Computed values

Ta4W3 (space group Cm) | r²SCAN | second-order elastic constant C46 6.2 GPa
C5H4BrClCuN (space group P21/c) | r2SCAN+rVV10 | second-order elastic constant C46 1.3 GPa
BaGaTeO6 (space group P-31c) | r²SCAN | second-order elastic constant C11 170 GPa | second-order elastic constant C12 94.6 GPa | second-order elastic constant C13 56.9 GPa | second-order elastic constant C33 101 GPa | second-order elastic constant C44 29.9 GPa | second-order elastic constant C15 15.8 GPa
ZnVSiO5 (space group P-1) | r2SCAN+U | second-order elastic constant C44 94.6 GPa | second-order elastic constant C55 81.5 GPa | second-order elastic constant C66 56.5 GPa | second-order elastic constant C14 23.4 GPa | second-order elastic constant C15 6.3 GPa | second-order elastic constant C16 -27.6 GPa